First-principles data

SevenNet-0 (machine-learned potential) run on CsSrH3 (space group Pm-3m) finished: polycrystalline longitudinal sound velocity = 3.547 km/s, speed of sound (shear waves, polycrystal) = 2.093 km/s, ΘD (elastic) = 240.4 K
PBEsol run on LuAu4 (space group C2/m) finished: density = 17.75 g/cm³, mean NN distance = 2.926 Å, lattice parameter a = 9.381 Å, b-axis length = 4.093 Å, length of lattice vector c = 6.630 Å, β (conventional cell) = 135.0 degrees